First-principles data

Crystal, Space group, Case, Functional, Remark, Result
Ta2WC3, I4/mmm, -, PBEsol, -, average DOS within approximately ±0.2 eV of the Fermi level 0.371 states/eV per atom; polycrystalline shear modulus in the Voigt-Reuss-Hill approximation 219.8 GPa; polycrystalline Young's modulus (Hill) 547.3 GPa; elastic stiffness coefficient c11 644.0 GPa; elastic stiffness coefficient c12 289.0 GPa; elastic stiffness coefficient c13 136.2 GPa
AgInSn, R3m, "(11-20) surface, 6.7 Å film", optB88-vdW, doubtful, average DOS within approximately ±0.2 eV of the Fermi level 0.273 states/eV per atom
AgS2, Fmmm, "2D sheet, 3-layer stack", HSE06+D3(BJ), -, average DOS within approximately ±0.2 eV of the Fermi level 0.077 states/eV per atom
Ta7Ir6, R-3m, "(10-11) surface, 4.5 Å film", PBEsol, -, average DOS within approximately ±0.2 eV of the Fermi level 1.252 states/eV per atom
Sc2NiAs (010), Amm2, film thickness 5.5 Å, r2SCAN, -, average DOS within approximately ±0.2 eV of the Fermi level 0.996 states/eV per atom
Ti2NbCo, -, "thin (110)-oriented layer, thickness ≈ 8 Å, indices referred to the ordered cell", BEEF-vdW, -, average DOS within approximately ±0.2 eV of the Fermi level 1.078 states/eV per atom
Ni6In2C, Fm-3m, "(111) surface, 4.3 Å film", r2SCAN, -, average DOS within approximately ±0.2 eV of the Fermi level 0.433 states/eV per atom
LaBi2Sb2 (001), Cmcm, film thickness 9.5 Å, HLE17, doubtful, average DOS within approximately ±0.2 eV of the Fermi level 0.483 states/eV per atom
Sc2ZrZn (110), P4/mmm, film thickness 9.0 Å, PBEsol, -, average DOS within approximately ±0.2 eV of the Fermi level 1.021 states/eV per atom
MnS5F, P1, -, r²SCAN+rVV10, doubtful: this method may have relaxed the cell to another structure than the given one, average DOS within approximately ±0.2 eV of the Fermi level 0.182 states/eV per atom; spin polarization near EF 56.27 %; maximum site-projected spin moment 4.191 μB
TmTl, -, "thin (110)-oriented layer, roughly 11 Å in thickness, outermost Tl sites occupied by Zn", PBEsol, -, average DOS within approximately ±0.2 eV of the Fermi level 4.846 states/eV per atom; spin polarization near EF -90.07 %; maximum site-projected spin moment 1.252 μB
TaNi, P4/nmm, "(001) surface, 11.5 Å film", PBEsol, -, average DOS within approximately ±0.2 eV of the Fermi level 0.851 states/eV per atom